{"formula": "interstitial B at the (110) twin boundary in MnP-type NiSi", "case": "1.47 solute atoms per nm²", "xc": "r2SCAN", "remark": "not checked against measurements", "energy of segregation from the same kind of site in bulk NiSi to the most stable site (negative if bound) [eV]": -0.56}